When Cs2AsP2 [No. 12] is calculated with HSE06, the average distance from As to its 2 nearest neighbors is 2.269 Å and the average distance from P to its 2 nearest neighbors is 2.204 Å. When Zn2Sr4N2AsP [No. 6] is calculated with PBEsol, the average distance from As to its 2 nearest neighbors is 2.429 Å and the average distance from P to its 2 nearest neighbors is 2.376 Å. When Tl3Rb6As2P [No. 5] is calculated with r²SCAN, the average distance from As to its 2 nearest neighbors is 2.799 Å and the average distance from P to its 2 nearest neighbors is 2.690 Å. We ran r²SCAN on Ca4AsP7 [Cm] and found that its average distance from As to its 2 nearest neighbors is 2.445 Å and its average distance from P to its 2 nearest neighbors is 2.279 Å.